First-principles data

Crystal	Space group	Case	Functional	Remark	Result
clean bixbyite Y₂O₃(111)	-	ligand transfer O* + Hhfac → O-H* + hfac*, which hands hfac to a top Y atom (originally bonded to 5 O), 1.94 nm² cell	RPBE//r2SCAN+rVV10	not checked against measurements	reaction energy ΔEr from the isolated reactants to the product -1.92 eV; reaction energy from the separated reactants to the product, in the surface's lowest form found -1.63 eV
2H-WSe₂	P6₃/mmc, hexagonal	nitrogen–tantalum complex (N_Se–Ta_W), 2H polytype, at the measured lattice, charge 0	r2SCAN	-	mean Bader charge on 2 Se atoms at 4.2 Å from the defect centre -0.55 e; Bader charge of one W atom 4.2 Å from the defect center 1.10 e